Computed values

According to HSE06 ΔSCF on r2SCAN+rVV10 geometries, a surface Hf atom (bonded to 6 O, and to N of the adsorbate; 1.4 Å below the adsorbate-free surface's top heavy atom) beside intact adsorbed trisilylamine on bare (-111) surface of monoclinic HfO2 (coverage 0.76 per nm²) (remark: its lab check passed, but had no case like this; its calibration, in a metal, may not carry over; at best metastable, as a reacted form is lower; less sure for a transition metal in a compound) has a Hf 4f7/2 binding energy (referenced to the vacuum level of the adsorbate-free surface, calibrated to one measured line) of 21.56 eV.